Simulation summary

CaSn2Pb2S5 (Imm2, orthorhombic) by HISS (remark: doubtful: it includes the strain energy of another functional's geometry) → ΔE_mix vs. Immm CaPb4S5 and Immm CaSn4S5 0.530 meV atom⁻¹